Simulation summary

| crystal | symmetry | theory | remark | bulk modulus B [GPa] |
|---|---|---|---|---|
| NiCuAl2 | P4/mmm, tetragonal | SevenNet-0 (machine-learned potential) | doubtful: it relaxed to a cell whose proportions differ from the given one's by over 8% | 151 |